{"formula": "HfCoZn", "sg": "Cmcm", "case": "ε_[100] = +0.75%, uniaxial", "xc": "DFT-HSE06", "lowest optical phonon at the zone centre (negative if imaginary) [cm⁻¹]": 116.0}